First-principles data

[r2SCAN] La2Pd4Ga5 (Fmmm): size of the Pd NMR quadrupolar coupling C_Q = 51.6 MHz, maximum palladium nuclear quadrupole resonance (NQR) frequency = 14.8 MHz
[r2SCAN+U] PuO(PO4) (Pnma): absolute local spin moment on Pu including SOC = 2.51 Bohr magnetons
[r2SCAN+rVV10] K4LiCe3S8 (R-3m): enthalpy of formation = -1.9 eV atom⁻¹
[r2SCAN] Y4ZrZn5 (P4/mmm): modulus of elasticity in shear = 39.1 GPa, Young's modulus of elasticity = 99.3 GPa, Poisson's ratio = 0.27, density = 5.91 g/cm³, modulus of hydrostatic compression = 72.0 GPa, universal anisotropy = 0.77
[r2SCAN] WFe2Ni2 (C2/m): size of the Ni NMR quadrupolar coupling C_Q = 6.53 MHz, maximum nickel nuclear quadrupole resonance (NQR) frequency = 3.31 MHz
[r2SCAN] Hf2SeS2 (Immm): enthalpy of formation = -1.6 eV atom⁻¹
[HSE06] RbTlAgF6 (C2): computed E_gap = 3.1 eV
[r2SCAN] Sr2AgO3 (Immm): enthalpy of formation = -2.1 eV atom⁻¹